DFT results

trigonal Ge2As2Te5 in P-3m1, trigonal, +1% uniaxial strain along [0001] by HSE06 -> calculated energy band gap 0.59 eV
monoclinic GaAl3P2Sb2 in Cm, monoclinic by WC -> calculated energy band gap 0.44 eV
orthorhombic InS in Pnnm, orthorhombic, +2.25% shear strain between [010] and [100] by r2SCAN -> calculated energy band gap 1.78 eV [measured: unstrained InS (orthorhombic, Pnnm): band gap = 1.9 eV]
hexagonal Nb2SiC in P63/mmc, hexagonal by PBEsol -> calculated energy band gap 0.00 eV
C3H3BrN2S3 in P21/m, -1.5% biaxial strain in the (001) plane by r²SCAN+D3(BJ) -> calculated energy band gap 1.61 eV
Ba2FePbF6 in P4/mmm by HSE06 -> calculated energy band gap 0.00 eV
R-Nb2O5, +0.75% biaxial strain in the (100) plane by DD-r²SCANH -> calculated energy band gap 4.72 eV [measured: unstrained Nb2O5 (phase not stated): band gap = 3.4 eV (approximate)]
ZrSi2 in P6222 by r²SCAN-L -> calculated energy band gap 0.00 eV [measured: ZrSi2 (phase not stated): band gap = 0 eV (metallic, no gap)]
Sc5AgSe8 in I-4 by PBEsol -> calculated energy band gap 0.64 eV
orthorhombic K2SiAsP in Ima2, orthorhombic, -1.6% uniaxial strain along [001] by HSE06 -> calculated energy band gap 1.87 eV
monoclinic Sr3Hg2P4 in C2/m, monoclinic by r2SCAN -> calculated energy band gap 0.00 eV
tetragonal NiAl4 in I4/m, tetragonal, -2.4% biaxial strain in the (001) plane by HSE06 -> calculated energy band gap 0.00 eV